First-principles data

tetragonal Ag3Cu4F12 in I4/mmm, No. 139 by r2SCAN → magnetic moment 0.00 μB per atom
orthorhombic Mg5Ga6 in Cmmm, No. 65 by r2SCAN → reflectance (450 nm) 66 %, reflectance (550 nm) 61 %, reflectance (633 nm) 64 %, reflectance (650 nm) 63 %
LaIrIn4 in Cmcm by r2SCAN → reflectance (450 nm) 53 %, reflectance (550 nm) 55 %, reflectance (633 nm) 59 %, reflectance (650 nm) 60 %
monoclinic Rb2TlPuCl6 in P21/c, No. 14 by r²SCAN+rVV10 → distance to the next valence band of its spin 0.00 eV, distance to the valence top of the other spin 1.76 eV